First-principles data

We ran PBE0-D3(BJ) on the gas-phase reaction Hf(OEt)4 → Hf(OEt)3 + OEt (remark: not checked against measurements) and found that its BDE at 298 K is 463.8 kJ mol⁻¹ and its molar reaction entropy Δ_rS_m at 298 K and 1 bar is 185 J/(mol K).
When the gas-phase reaction TaCl5(NH2Me) → TaCl5 + MeNH2 is calculated with ωB97M(2)//PBE0-D3(BJ) (remark: not checked against measurements), the BDE at 298 K is 134.4 kJ mol⁻¹.
We ran ωB97M-V//PBE0-D3(BJ) on the gas-phase reaction TaO(NH2)3 → TaO(NH2)2 + NH2 (remark: not checked against measurements; a structure keeps a stray imaginary mode) and found that its BDE at 298 K is 428.2 kJ mol⁻¹, its reaction Gibbs energy, ΔrG, at T = 298 K and p = 1 bar is 380 kJ mol⁻¹, its reaction Gibbs energy, ΔrG, at T = 500 K and p = 1 bar is 349 kJ mol⁻¹ and its reaction Gibbs energy, ΔrG, at T = 700 K and p = 1 bar is 318 kJ mol⁻¹.
We ran r2SCAN-D4//PBE0-D3(BJ) on the gas-phase reaction MoCl5(py) → MoCl5 + pyridine (py: pyridine) (remark: this method missed its lab check) and found that its BDE at 298 K is 104.9 kJ mol⁻¹.
When the gas-phase reaction Lu(NEtMe)3 → Lu(NEtMe)2 + NEtMe is calculated with CCSD(T)//PBE0-D3(BJ) (remark: not checked against measurements), the BDE at 298 K is 354.3 kJ mol⁻¹.
We ran ωB97M-V//PBE0-D3(BJ) on the gas-phase reaction SiCl3(Me-amd) → SiCl2(Me-amd) + Cl (Me-amd: N,N'-dimethylacetamidinato) and found that its BDE at 298 K is 458.8 kJ mol⁻¹, its reaction Gibbs energy, ΔrG, at T = 298 K and p = 1 bar is 413 kJ mol⁻¹, its reaction Gibbs energy, ΔrG, at T = 500 K and p = 1 bar is 382 kJ mol⁻¹ and its reaction Gibbs energy, ΔrG, at T = 700 K and p = 1 bar is 351 kJ mol⁻¹.
When the gas-phase reaction Ti(MeCp)Me3 → Ti(MeCp)Me2 + Me is calculated with ωB97M(2)//PBE0-D3(BJ), the BDE at 298 K is 243.0 kJ mol⁻¹.
When the gas-phase reaction TaCl4(NHtBu) → TaCl4 + NHtBu is calculated with CCSD(T)//PBE0-D3(BJ) (remark: not checked against measurements), the BDE at 298 K is 336.1 kJ mol⁻¹.
We ran ωB97M-V//PBE0-D3(BJ) on the gas-phase reaction Co(OAc)2 → Co(OAc) + OAc (remark: not checked against measurements) and found that its BDE at 298 K is 478.3 kJ mol⁻¹, its reaction Gibbs energy, ΔrG, at T = 298 K and p = 1 bar is 425 kJ mol⁻¹, its reaction Gibbs energy, ΔrG, at T = 500 K and p = 1 bar is 386 kJ mol⁻¹ and its reaction Gibbs energy, ΔrG, at T = 700 K and p = 1 bar is 348 kJ mol⁻¹.
When the gas-phase reaction SbCl3(CO) → SbCl3 + CO is calculated with ωB97M(2)//PBE0-D3(BJ) (remark: not checked against measurements; a ligand is only loosely held), the BDE at 298 K is 7.2 kJ mol⁻¹.
When the gas-phase reaction AsMe2(CF3) → AsMe2 + CF3 is calculated with PBE0-D3(BJ), the BDE at 298 K is 267.4 kJ mol⁻¹ and the molar reaction entropy Δ_rS_m at 298 K and 1 bar is 181 J/(mol K).
We ran r2SCAN-D4//PBE0-D3(BJ) on the gas-phase reaction NbF4(NH2) → NbF4 + NH2 (remark: not checked against measurements) and found that its BDE at 298 K is 347.0 kJ mol⁻¹.
When the gas-phase reaction InMe2(NC4H8) → InMe2 + NC4H8 (NC4H8: pyrrolidino) is calculated with ωB97M(2)//PBE0-D3(BJ) (remark: not checked against measurements), the BDE at 298 K is 267.1 kJ mol⁻¹.
We ran ωB97M-V//PBE0-D3(BJ) on the gas-phase reaction MoO2(acac)2 → MoO2(acac) + acac (acac: acetylacetonato) (remark: not checked against measurements) and found that its BDE at 298 K is 296.2 kJ mol⁻¹, its reaction Gibbs energy, ΔrG, at T = 298 K and p = 1 bar is 231 kJ mol⁻¹, its reaction Gibbs energy, ΔrG, at T = 500 K and p = 1 bar is 186 kJ mol⁻¹ and its reaction Gibbs energy, ΔrG, at T = 700 K and p = 1 bar is 141 kJ mol⁻¹.
We ran r2SCAN-D4//PBE0-D3(BJ) on the gas-phase reaction WO2Br2 → WO2Br + Br and found that its BDE at 298 K is 392.7 kJ mol⁻¹.
When the gas-phase reaction SiI3 → SiI2 + I is calculated with CCSD(T)//PBE0-D3(BJ), the BDE at 298 K is 143.8 kJ mol⁻¹.